Computed values

* the reaction BHCl* → BH* + Cl* on Ru(0001): r2SCAN+rVV10//rev-vdW-DF2 (remark: the same calculation in rev-vdW-DF2 missed its lab check) reaction barrier measured from the adsorbed reactant 0.38 eV
* elementary step PF2O* + * → PFO* + F* on Mo(110): rev-vdW-DF2 (remark: this method missed its lab check) reaction barrier measured from the adsorbed reactant 0.45 eV